Computed values

Calculations on a N vacancy defect in PtO<sub>2</sub>N<sub>2</sub> (R-3m) with r²SCAN+rVV10 with HSE06 band edges yield a transition level above valence band (+1/0) of 0.87 eV, a transition level below conduction band (+1/0) of 2.48 eV, a transition level above valence band (0/-1) of 2.28 eV and a transition level below conduction band (0/-1) of 1.07 eV.

Calculations on the (21-30) surface of SrBPO5 (P3121) (ending in O (out of SrPO) over O, SrP (out of Sr2BP2O2), O (out of 3 O), O (out of BO2), O (out of SrPO), O, SrBP (out of Sr2BP2O2), BO2 (out of BO3), O, 3 O, O, BO (out of BO2) and SrPO, from the bulk band edges) with r2SCAN meta-GGA yield an ionization energy of 7.27 eV.